DFT results

formula, space group, system, observed, method, remark, mean electron effective mass [electron masses]
NbTaNa2O6, R3, -, -, GLLB-SC, doubtful, 3.79
AlNO4, P6_3mc, -, -, PBE, -, 0.71
Cd2Pb6S3Se5, Pm, -, -, PBEsol, doubtful, 0.14
CsCl-type thallium monobromide, Pm-3m, -, "electron mass = 0.525 m_e (CsCl structure, polaron mass, R point)", LDA, doubtful, 0.15
Ga3B2N5, I-4m2, +3% [001]/[110] shear strain, -, LAK, -, 0.33
cubic strontium difluoride, -, under biaxial strain of +1% in the (001) plane, -, PBE, -, 0.52
TiO2, P6222, -, "TiO2 (anatase, I41/amd): electron mass = 1 m_e (smallest effective mass, slightly oxygen-deficient)", PBE, -, 1.19
TiZrHf2S8, P-42m, at a pressure of 7.5 GPa, -, mBJ, doubtful, 0.85
lead scandium tantalum oxide, Pmm2, -, -, LDA, -, 0.32
Al3B4N7, Cm, at a pressure of 2 GPa, -, LAK, -, 0.58
wurtzite boron monophosphide, P6_3mc, under biaxial strain of +0.5% in the (0001) plane, "unstrained BP (zincblende, F-43m): electron mass = 0.67 m_e (300 K)", SCAN, -, 0.34
In2YAlO6, P3m1, at a pressure of 9 GPa, -, PBEsol, -, 0.28
wurtzite-derived zinc silicon nitride, -, "(001) in-plane biaxial strain of +1%, no out-of-plane cell relaxation", -, TPSS, -, 0.33
AlGa4ScN6, Cm, -, -, PBE, -, 0.26
Mg3SeTe2, P3m1, -, -, r2SCAN, -, 0.24
ordered CdSe0.5Te0.5, Cm, under biaxial strain of +2% in the (001) plane, -, r2SCAN, -, 0.09